amorphous HfO2 with 6.7 OH per nm², C atom (in C2F3O2; bonded to 2 O and C) of reacted CF3COOH (split into C2F3O2 (on Hf) and H (on O)), coverage 0.84 per nm² by r2SCAN+rVV10 (remark: one small patch, and a learned potential made the glass; other products may be lower) → minimum bond distance r_min(C–O) 1.25 angstrom, largest bonded C–O distance 1.26 angstrom, C–C bond length 1.54 angstrom, z coordinate relative to the highest non-hydrogen atom of the slab without adsorbate -0.5 angstrom